Computed values

Compound & Space group & System & Method & Remark & Result \\
\hline
CH₃C(O)CHC(CH₂)O(ads) → CH₃C(O)CHCCH₂(ads) + O(ads) on Si-terminated PtSi(011) (axes b < a < c) & - & - & optB88-vdW//rev-vdW-DF2 & the same calculation in rev-vdW-DF2 missed its lab check & intrinsic activation energy of the surface step, from the adsorbed reactant 1.33 eV \\
Rh(C₂H₅)F(ads) → Rh(C₂H₅)(ads) + F(ads) on RhAl(110) with mixed Al/Rh termination & - & - & harmonic transition-state theory on RPBE//rev-vdW-DF2 & - & 200 °C forward rate constant, log10(k/s⁻¹) 10.3; 300 °C forward rate constant, log10(k/s⁻¹) 10.7; 400 °C forward rate constant, log10(k/s⁻¹) 11.0; log10 of the reverse rate constant in s⁻¹ at 300 °C, per site at unit coverages 6.2 \\
interstitial O at the Σ5 (210)[001] symmetric tilt grain boundary in CsCl-type NiAl & - & 1.36 solute atoms per nm² & r²SCAN + Landauer transport & this method missed its lab check on pure metals' clean boundaries; may not be converged & change in specific resistance relative to the clean grain boundary 0.072 fΩ m²; AR 0.890 fΩ m²; mean probability of electron backscattering at the interface 47.5 %; G/A (Landauer) 0.5338 ×10¹⁵ S/m² \\
melt-quenched amorphous InGaZnO₄ (quench rate 270 K/ps) & - & In atom (bonded to 5 O; to 6 O without the defect; 2.65 Å from the defect) at an O vacancy holding one H (charge -1; as H on metal; the missing O was bonded to 2 In and 2 Zn; nearest metals Zn at 1.7 Å, Zn at 1.9 Å, In at 2.7 Å, In at 2.7 Å and Ga at 3.2 Å) & HSE06 on r²SCAN geometries & such values missed their lab check, which had only other elements; a learned potential made the glass; metals trap two of the electrons, and in HSE06 such forms are almost never as stable as charge +1; includes a lasting rearrangement of the glass & ¹¹⁵In nuclear quadrupole coupling constant (C_Q) 355 MHz \\
gas-phase reaction BiEt3 → BiEt2 + Et & - & - & ωB97M-V//PBE0-D3(BJ) & not checked against measurements & bond dissociation enthalpy, ΔH_298 198.0 kJ mol⁻¹; ΔG_rxn at 298 K and 1 bar 140 kJ mol⁻¹; ΔG_rxn at 500 K and 1 bar 99 kJ mol⁻¹; ΔG_rxn at 700 K and 1 bar 59 kJ mol⁻¹ \\
non-crystalline In–Ga–Zn oxide with [In]:[Ga]:[Zn] = 3:1:1 & - & O atom (bonded to 2 Ga and 1 Zn at 1.80 to 1.95 Å), pristine structure from quench run 2 & DFT (r2SCAN) & such values missed their lab check; a learned potential made the glass & C_Q(¹⁷O) 4.80 MHz; asymmetry parameter η of the electric field gradient tensor 0.65 \\
non-crystalline In–Ga–Zn oxide with [In]:[Ga]:[Zn] = 1:3:6 & - & O atom (neighbours Zn at 1.86 Å (which has 4 O), Zn at 1.89 Å (3 O), Zn at 1.90 Å (4 O); 2.72 Å from the defect) at an O vacancy holding one H (charge 0; as H on metal; the missing O was bonded to 4 Zn; nearest metals Zn at 2.0 Å, Zn at 2.0 Å, Zn at 2.0 Å, Zn at 2.2 Å and Zn at 3.2 Å) & DFT (r2SCAN) & not checked against measurements; a learned potential made the glass; it may ionize in a larger cell; this form is never the stable one in HSE06 & isotropic hyperfine interaction constant of the ¹⁷O nucleus -35.9 MHz; ¹⁷O HFC tensor principal value of least magnitude -26.8 MHz; principal ¹⁷O hyperfine coupling constant of intermediate magnitude -27.3 MHz; principal value of A(¹⁷O) with the largest magnitude -53.5 MHz \\
a free-standing (101) film of 4 cation layers cut from polar orthorhombic (Pca21) HfO2 & - & polar axis c, bare & r²SCAN+rVV10 & this method missed its lab check & Δd_1,2/d_bulk (cation layers counted from the positive-polarization face) -27.0 %; Δd_2,3/d_bulk (cation layers counted from the positive-polarization face) 16.8 %; Δd_3,4/d_bulk (cation layers counted from the positive-polarization face) -15.6 % \\
rocksalt-structured ZnO with 4.17% of its cation sites taken by Li and 4.17% by In & - & fully relaxed Zn₄₄Li₂In₂O₄₈ supercell, one special quasi-random structure & DFT (LDA) & the same calculation in HSE06 missed its lab check & calculated band gap (counting any defect levels) 1.10 eV \\
reconstructed, initially bare β-Ga₂O₃(010) surface with 10.2 HBr/nm² adsorbed & - & reaction HBr(g) → HBr(surface, split or whole), in-plane supercell area: 1.37 nm2 & RPBE//r²SCAN+rVV10 & not checked against measurements; a rebuilt layer, which a real surface needn't reach & mean ΔE_rxn from zero up to this coverage -0.96 eV; mean reaction energy between 7.3 nm⁻² and this coverage -0.43 eV \\
a shorted capacitor of polar (Pca21) Hf0.5Zr0.5O2 (111) between Ru(0001) electrodes & - & 6 cation planes thick, ordered alloy, hcp Ru strained to fit the film, abrupt single-domain model, polarization counted from cubic fluorite, with 1/2 O added for each outermost cation at its top interface, at the bottom electrode & LDA on r²SCAN+rVV10 geometries & the same calculation in r2SCAN+rVV10 missed its lab check; includes any change in the interface's bonding & change in electron barrier height on polarisation reversal (pointing away from the electrode minus towards it) -0.15 eV \\
(001) CuCl₂ surface & - & reaction Cu* + 2 Cl* + PMe3(g) → Cu vacancy + CuCl2(PMe3)(g) at a top Cu atom (originally bonded to 4 Cl), in-plane supercell area: 1.67 nm2 & r²SCAN+rVV10 & not checked against measurements; a lower magnetic state may exist & overall reaction energy, normalized per atom removed 1.60 eV \\
the aqueous conversion of [Mn(HO2)2(H2O)4]⁺ (octahedral, quintet, ligand bound by 2 O, protonated at O ×2) to [Mn(HO2)(H2O2)(OH)(H2O)3]⁺ (octahedral, quintet, ligand bound by 1 O and 1 OH, protonated at O ×2 and coordinated O) & - & balanced by liquid water; ligand, in any protonation state: peroxide & LC-ωPBE-D3(BJ)/SMD//B3LYP-D4 with no outer waters & not checked against measurements & standard free energy change ΔG° at 25 °C 14.8 kJ mol⁻¹ \\
a Si vacancy near the interface of SiO2 on Si(001) (model 3) & - & 8.8 Å into the Si from interface 2, at a site bonded to 4 Si & hybrid DFT (HSE06) & one site in one model; shallow levels aren't counted; a nearby site is lower; a lower state of another sort isn't counted; the defect moves or rebonds away from this site; the carrier is trapped on other atoms nearby & equilibrium charge state at EF = E_VBM of Si 1 e; equilibrium charge state at EF = EC in Si -2 e \\
ZrC & Fm-3m & Cu migration by the vacancy mechanism, on Zr's site, paired with a vacancy of Zr & HSE06 on r²SCAN geometries & not checked against measurements; a lower path may be missing; a hybrid on so coarse a k-mesh is unreliable in a metal; activation energies built on it missed their lab check & Em (3D) 4.34 eV \\
H/Si₀.₅Ge₀.₅(100)-(2×1) at a coverage of one H on each dimer atom & - & etch step (*Ge)(*GeH)(*Si)Si(OH) + H2O(g) → (*Ge)(*Si)Si(OH)2 + *GeH2 (H2O breaking the Si-Ge dimer bond), central Si, starting bonds to O/Si/Ge/Ge = 1.66/2.36/2.40/2.46 Å, dissociation of the 2.46 Å bond, 1.22 nm² per cell & r²SCAN+rVV10 & one random arrangement of the alloy & outward dipole moment of the cell at the TS relative to the unreacted surface 0.29 e Å; Hirshfeld (stockholder) charge of the reacting silicon atom in the activated complex 0.24 e; Hirshfeld (stockholder) charge of the reacting germanium atom in the activated complex -0.04 e; Hirshfeld (stockholder) charge of the reacting oxygen atom in the activated complex -0.14 e; Hirshfeld (stockholder) charge of the reacting hydrogen atom in the activated complex 0.14 e; change in outward dipole moment per cell from the initial surface to the adsorbed products 0.07 e Å \\
silanol-terminated α-quartz SiO₂(0001) slab (geminal SiOH: 9.7 nm⁻²) & - & Zr atom (bonded to 4 Cl, and to 2 O of the surface) of intact adsorbed ZrCl4, coverage = 0.70/nm2 & r²SCAN+rVV10 & - & smallest bonded Zr–Cl distance 2.33 Å; Zr-Cl bond length (max) 2.46 Å; shortest adsorbate–surface Zr–O distance 2.33 Å; largest Zr(adsorbate)–O(surface) bond distance 2.42 Å; z − z(top heavy atom of the adsorbate-free surface) 1.8 Å \\
a-Al₂O₃/a-SiO₂ stack & - & O atom (bonded to 1 H at 0.97 Å and 2 Al at 1.86 Å; bonded to the added H; 3.1 Å into the amorphous Al2O3 from the interface) at interstitial H (charge +1; 4.0 Å into the amorphous Al2O3 from the interface) in a stack & PBEsol ΔSCF on HSE06 geometries & atoms' shifts narrowly missed their lab check; one small model of the interface & ΔBE (O 1s, same atom, with defect minus without) 3.52 eV; initial-state contribution to the O 1s core-level shift relative to the same atom without the defect 2.96 eV; final-state term of ΔEB(O 1s) relative to the same atom in the defect-free model 0.56 eV \\
AbA-BaB-stacked antiparallel bilayer with WS₂ on top of MoS₂ & - & stacking labeled bottom to top, anions in uppercase, strained to a common lattice constant, applied out-of-plane field D/ε0, positive upward, fixed atomic positions & DFT (LDA) & not checked against measurements & out-of-plane electronic polarizability per unit area divided by ε_0 (slope of potential step vs. field) 10.34 Å \\
LaCu4P3 & P4/nmm & r2SCAN structure & HSE06 + Boltzmann transport with a constant mean free path & the same calculation in r2SCAN missed its lab check & single-band carrier concentration at 295 K from the absolute value of the mean RH 0.450 ×10²² cm⁻³; Hall mobility at 295 K divided by the mean free path in nm 3.62 cm²/(V s) \\
one K atom on free-standing monolayer h-BN with a 21.8° tilt boundary of pentagons and heptagons, with N-N bonds & - & where it lands from above, in a periodic sheet of 96 atoms & r²SCAN+rVV10 & the cell has a second, opposite boundary & highest occupied eigenvalue aligned to the electrostatic vacuum potential on the atom's side -2.54 eV; bottom empty electronic level, measured from the vacuum level on the side where the atom sits -2.27 eV \\
reaction Mo(N(CH3)2)4* → Mo(N(CH3)2)3* + N(CH3)2* on Mo(110) precovered with 3.4 N(CH3)2 per nm² & - & periodic surface cell of 1.75 square nanometres & RPBE//rev-vdW-DF2 & the reactant is unbound in this method, so this means little & intrinsic activation energy of the surface step, from the adsorbed reactant 0.35 eV \\
tetragonal (P42/nmc) HfO2 with Sc on 6.25% of the cation sites and compensating vacancies on 1.56% of the O sites & - & stress-free, one quasi-random Hf30Sc2O63 cell & DFT (LDA) & not checked against measurements & mean electronic dielectric constant 5.20 \\
slab model of the orthorhombic Pca21 ZrO₂ (110) surface (free-standing, 12 cation layers) & - & uncapped clean surfaces, c-axis polar & r²SCAN on r²SCAN+rVV10 geometries & not checked against measurements & surface energy γ (mean of both faces) 1.66 J m-2; E_rel (reference: bulk monoclinic P21/c) 370.1 meV per cation; E_rel of the parent crystal (reference: bulk monoclinic P21/c) 50.0 meV per cation; absolute value of the vacuum-level discontinuity across the film 0.01 eV \\
hydroxylated cubic bixbyite In₂O₃(111) (3.4 bridging OH/nm²) & - & C atom (in CH3O3S; bonded to 3 H and S) of the adsorbed product of the step OH* + MeSO3H → O3SMe* + H2O, coverage = 0.56/nm2 & PBEsol ΔSCF on r²SCAN+rVV10 geometries & not checked against measurements; the product may have lower forms & C 1s core-level shift relative to C bonded to 3 H and S in gas-phase MeSO3H -1.34 eV \\
alpha-aluminum(III) oxide & R-3c, no. 167 & Sc(Al) & DFT (r2SCAN) & - & number of unpaired electrons in the 0 charge state 0.0; number of unpaired electrons in the -1 charge state 1; Sc local moment for q = -1 (PAW sphere) 0.71 μ_B \\
pseudomorphic Ru on Au(100) & - & 1 monolayer & r²SCAN+rVV10 & - & electron work function 4.64 eV; minimum interatomic distance between the first monolayer and substrate Au 2.79 Å; first-layer Bader charge per atom 0.19 e; abs(ms) per atom in the topmost layer, Hirshfeld partitioning 2.30 μ_B; top-layer d-band centroid relative to the Fermi energy -1.16 eV \\
polar orthorhombic (Pca21) Hf0.5Zr0.5O2 with Gd on 3.12% of the cation sites, Ga on 3.12% of the cation sites and compensating vacancies on 1.56% of the O sites & - & stress-free, one quasi-random Hf15Zr15GdGaO63 cell, lowest unconstrained path found for polarization reversal in 32 formula units & DFT-PBEsol & not checked against measurements & ferroelectric switching barrier 31.3 meV per formula unit \\
elemental silicon-I & - & N(Si)-Ge(Si), charge 0, C3v symmetry, local vibrational mode: the only one, 2-fold degenerate & HSE06 at r²SCAN's lattice & - & harmonic mode frequency ω (64-site supercell, Brillouin zone sampled at one point) 669 cm^-1 \\
polar o-phase ZrO₂:Ge (12.5% of cations) with the Ge atoms clustered on neighbouring sites & - & variable-cell relaxation to zero stress, Zr₂₈Ge₄O₆₄ supercell & r²SCAN+rVV10 & - & mass per unit volume 5.988 g/cm^3; effective infrared-active mode frequency 288 cm^-1 \\
gaseous NHMe & - & name: methylaminyl radical & binary-encounter-Bethe (BEB) theory on Hartree-Fock orbitals with an ωB97M-V threshold & not checked against measurements; its ionization threshold is unsure & electron energy at the peak of the ionisation cross section 80 eV \\
gaseous CoMe⁻ & - & quartet, anion of: methylcobalt & ωB97X-D3(BJ) & a ground state's spin is unsure & internuclear separation R(Co–C) 2.023 Å \\